crystal & system & method & remark & total energy of the corresponding bulk phase relative to the bulk m-phase (P21/c) [meV per cation] \\
\hline
free-standing ZrO2 slab (parent phase: polar orthorhombic Pca21, orientation: (101), cation layers: 16) & bare slab, polar direction along c, face labels follow the polarization of the bulk-truncated structure & one-shot HSE06 on r²SCAN+rVV10 orbitals and geometries & not checked against measurements & 62.4 \\
free-standing Hf0.5Zr0.5O2 slab (parent phase: polar orthorhombic Pca21, orientation: (111), cation layers: 5) & P ∥ c, alternating Hf/Zr planes, 1 H2O(ads)/45 Å² on each face & LDA on r²SCAN+rVV10 geometries & not checked against measurements & 43.3 \\
a free-standing (011) film of 5 cation layers cut from polar orthorhombic (Pmn21) HfO2 & indexed on a 3.4 × 5.1 × 3.8 Å cell, in-plane lattice relaxed, with areas as cut, bare, faces named by its polarization as cut & one-shot HSE06 on r²SCAN+rVV10 orbitals and geometries & not checked against measurements & 136.2 \\